Simulation summary

Compound	Space group	Theory	Remark	Result
hexagonal Ge3NdV	P63/mmc	r2SCAN	4f moments left out	largest atomic moment 1.53 μB; magnetisation 0.00 T; size of the spin polarisation at Fermi level 0.00 %; lead of parallel spins over the best other order -136 meV per magnetic atom
rhombohedral Cr3O8Zn3	R-3m	r²SCAN+rVV10	-	largest atomic moment 2.23 μB; magnetisation 0.65 T; size of the spin polarisation at Fermi level 100 %; lead of parallel spins over the best other order 10 meV per magnetic atom
PrRh2Pb	Fm-3m	r2SCAN	4f moments left out	largest atomic moment 0.35 μB; magnetisation 0.11 T; size of the spin polarisation at Fermi level 9 %; lead of parallel spins over the best other order 9 meV per magnetic atom
monoclinic Nb3Se8W	Cm	r²SCAN+rVV10	the magnetic order is undecided	largest atomic moment 0.47 μB; magnetisation 0.04 T; size of the spin polarisation at Fermi level 90 %; lead of parallel spins over the best other order 1 meV per magnetic atom
monoclinic Ba2Fe2Ge2N	C2/m	r2SCAN	-	largest atomic moment 2.41 μB; magnetisation 0.00 T; size of the spin polarisation at Fermi level 0.00 %; lead of parallel spins over the best other order -293 meV per magnetic atom
monoclinic Co16MgRu47	Cm	r2SCAN	-	largest atomic moment 1.39 μB; magnetisation 0.01 T; size of the spin polarisation at Fermi level 0.00 %
tetragonal H5NiSr2	I4mm	r²SCAN+rVV10	-	largest atomic moment 0.68 μB; magnetisation 0.00 T; lead of parallel spins over the best other order -54 meV per magnetic atom
monoclinic KO6Si2V	C2/c	r²SCAN+U	-	largest atomic moment 1.57 μB; magnetisation 0.20 T; lead of parallel spins over the best other order 1 meV per magnetic atom